First-principles data

1. HfIrPZr in Pm, no. 6: MACE-MPA-0 (machine-learned potential) (remark: without LO-TO splitting) highest-frequency Γ mode without LO–TO splitting 278 1/cm
2. NPV₂ in R3̄m, no. 166: PET-OMat-S (machine-learned potential) (remark: without LO-TO splitting) highest-frequency Γ mode without LO–TO splitting 602 1/cm
3. CNNbTa in P6̄, no. 174: PET-OMat-S (machine-learned potential) (remark: without LO-TO splitting) highest-frequency Γ mode without LO–TO splitting 773 1/cm
4. PtZnZr₂ in P4mm, no. 99: MACE-MPA-0 (machine-learned potential) (remark: without LO-TO splitting) highest-frequency Γ mode without LO–TO splitting 189 1/cm